Simulation summary

K2Sb2STeSe2 [P1] | PET-OMat-S (machine-learned potential) | polycrystalline shear modulus in the Voigt-Reuss-Hill approximation 6.92 GPa | E_VRH 17.57 GPa | frequency of the highest optical mode at Γ in the computed cell 317.1 cm^-1 | energy relative to the composition-weighted average of K₂Sb₂SSe₃ and K₂Sb₂STe₃ in their P1 forms -0.811 meV atom⁻¹ | ν_VRH 0.269 | longitudinal wave speed cL in a polycrystal 2.436 km s⁻¹
Zn6S5Se [C222] | Stillinger-Weber (force field) | polycrystalline shear modulus in the Voigt-Reuss-Hill approximation 27.25 GPa | E_VRH 73.26 GPa | ν_VRH 0.344 | longitudinal wave speed cL in a polycrystal 5.184 km s⁻¹ | vt (polycrystal) 2.525 km s⁻¹ | Debye temperature from elastic constants 308.9 K